According to r2SCAN+rVV10, CaSn4Te5 in I4/mmm, no. 139 has a ΔH_f of -0.60 eV per atom.

At the DFT-r2SCAN level, AcH2 in Fm-3m shows a ΔH_f of -0.69 eV per atom.

At the DFT-r2SCAN level, AlGe in Pbca, no. 61 shows a ΔH_f of 0.06 eV per atom.

At the DFT-r2SCAN level, NaBaTa2O5N in P4mm, no. 99 shows a ΔH_f of -2.73 eV per atom.

According to DFT-r2SCAN, HoRu3B2 in P6/mmm has a ΔH_f of -0.53 eV per atom.

According to DFT-r2SCAN, MgZnNb2N4 in R3m, no. 160 has a ΔH_f of -0.92 eV per atom.

According to DFT-HSE06, Cs2ZnSF2 in Pnma, no. 62 has a ΔH_f of -2.10 eV per atom.

At the optB86b-vdW level, BaPt3Zn2 in Cmcm, no. 63 shows a ΔH_f of -0.58 eV per atom.

At the HSE06+D3 level, HgCd4Te5 in R3m, no. 160 shows a ΔH_f of -0.41 eV per atom.

At the r2SCAN+rVV10 level, Ag2Au2Sn in R-3m, no. 166 shows a ΔH_f of 0.07 eV per atom.

According to DFT-r2SCAN, Ge4SbPTe4 in R3m has a ΔH_f of 0.01 eV per atom.

At the DFT-r2SCAN level, Cs2LiTaO4 in Cmc21 shows a ΔH_f of -2.52 eV per atom.

At the DFT-r2SCAN level, Na3(CN2)(N3) in Pm-3m, no. 221 shows a ΔH_f of -0.38 eV per atom.

At the r2SCANh level, Ga2Se5 in I4/m shows a ΔH_f of -0.47 eV per atom.

According to DFT-r2SCAN, Ti2TcFe in Fm-3m, no. 225 has a ΔH_f of -0.37 eV per atom.

At the r2SCAN+rVV10 level, AgAl in P-6m2, no. 187 shows a ΔH_f of -0.02 eV per atom.